Computed values

With r2SCAN, we obtain for cubic Al$_3$Sc (space group Pm$\bar{3}$m) (L12 structure, in tension along [110], other stresses relaxed) a true stress at 1% tensile strain of 1.89 GPa, a true stress at 2.5% tensile strain of 4.36 GPa, a true stress at 5% tensile strain of 7.37 GPa, a true stress at 7.5% tensile strain of 9.01 GPa, a true stress at 10% tensile strain of 9.51 GPa and a true stress at 12.5% tensile strain of 10.3 GPa.
Calculations on cubic AsGa (space group F$\bar{4}$3m) (in tension along [111], other stresses relaxed) with r2SCAN yield a true stress at 15% tensile strain of 13.1 GPa and a true stress at 17.5% tensile strain of 12.9 GPa.